[CCSD(T)//ωB97X-D3(BJ)] gaseous WCp(CO), name: carbonyl(cyclopentadienyl)tungsten (remark: not checked against measurements; a ground state's spin is unsure; spin-contaminated; the ion may have a lower form): VDE of the anion = 1.19 eV